Calculations on Sc4FeSeS2 (P2/m, monoclinic) with SevenNet-l3i5 (machine-learned potential) (remark: without LO-TO splitting) yield an ω_max(Γ) of 307 cm-1. With r²SCAN, we obtain for MgZn5Se2Te4 (P3m1, trigonal) (+2.4% biaxial strain in the (0001) plane) an electron band mass of 0.16 m_0.